Calculated properties

DFT (PBEsol) predicts that the (110) facet of Cr2 Fe1 Se4 in C2/m (10.2-Å-thick slab) has a calculated VBM–CBM gap of 0.00 eV.
r2SCAN meta-GGA predicts that Ca1 In1 Mg1 in P-62m has a calculated VBM–CBM gap of 0.00 eV.